Computed values

Ca$_{2}$Pt$_{6}$AlB in R-3m / r²SCAN / magnitude of e²qQ/h at the Al site 16.1 MHz / highest nuclear quadrupole resonance frequency of aluminum 4.82 MHz / V$_{zz}$ at the B nucleus -0.35 ×10²¹ V/m² / η$_{Q}$(B) 0.00 / magnitude of e²qQ/h at the B site 0.345 MHz / highest nuclear quadrupole resonance frequency of boron 0.172 MHz
MnOSe in Pnma / r2SCAN+rVV10 / magnitude of e²qQ/h at the O site 2.00 MHz / highest nuclear quadrupole resonance frequency of oxygen 0.598 MHz / V$_{zz}$ at the Se nucleus 8.52 ×10²¹ V/m² / η$_{Q}$(Se) 0.63
SrLaMnTiO6 in P2/c / r2SCAN+U / magnitude of e²qQ/h at the Ti site 8.39 MHz / highest nuclear quadrupole resonance frequency of titanium 1.62 MHz
Sr$_{2}$Co$_{2}$GaC in Immm / r²SCAN / magnitude of e²qQ/h at the Co site 50.6 MHz / highest nuclear quadrupole resonance frequency of cobalt 10.7 MHz / V$_{zz}$ at the Ga nucleus -12.6 ×10²¹ V/m² / η$_{Q}$(Ga) 0.57 / magnitude of e²qQ/h at the Ga site 52.0 MHz / highest nuclear quadrupole resonance frequency of gallium 27.4 MHz
KSbH$_{2}$Br$_{8}$ in P-1 / r2SCAN+rVV10 / magnitude of e²qQ/h at the Sb site 25.6 MHz / highest nuclear quadrupole resonance frequency of antimony 7.29 MHz / V$_{zz}$ at the H nucleus 1.62 ×10²¹ V/m² / η$_{Q}$(H) 0.01 / magnitude of e²qQ/h at the H site 0.112 MHz / highest nuclear quadrupole resonance frequency of hydrogen 0.085 MHz
NbMnB$_{2}$ in Pnma / r²SCAN / magnitude of e²qQ/h at the Mn site 21.8 MHz / highest nuclear quadrupole resonance frequency of manganese 5.90 MHz
Cu$_{4}$Zn in I4/m / r²SCAN / magnitude of e²qQ/h at the Zn site 0.286 MHz / highest nuclear quadrupole resonance frequency of zinc 0.086 MHz
C$_{15}$H$_{10}$BrHgI$_{2}$N$_{3}$O in P2$_{1}$/m / r2SCAN+rVV10 / magnitude of e²qQ/h at the Br site 551 MHz / highest nuclear quadrupole resonance frequency of bromine 276 MHz
TaZn2In in P4/mmm / r²SCAN / magnitude of e²qQ/h at the Zn site 19.1 MHz / highest nuclear quadrupole resonance frequency of zinc 5.70 MHz / V$_{zz}$ at the In nucleus 16.1 ×10²¹ V/m² / η$_{Q}$(In) 0.00 / magnitude of e²qQ/h at the In site 301 MHz / highest nuclear quadrupole resonance frequency of indium 50.1 MHz
Cs2TiW3O12 in R-3m / r²SCAN / magnitude of e²qQ/h at the Ti site 8.77 MHz / highest nuclear quadrupole resonance frequency of titanium 1.88 MHz / V$_{zz}$ at the W nucleus -29.5 ×10²¹ V/m² / η$_{Q}$(W) 0.29
Rb$_{2}$BaInSb$_{2}$ in Pmc2$_{1}$ / r2SCAN+rVV10 / magnitude of e²qQ/h at the In site 91.4 MHz / highest nuclear quadrupole resonance frequency of indium 14.5 MHz
HfRuZn$_{11}$ in C2/m / r²SCAN / magnitude of e²qQ/h at the Ru site 32.8 MHz / highest nuclear quadrupole resonance frequency of ruthenium 9.65 MHz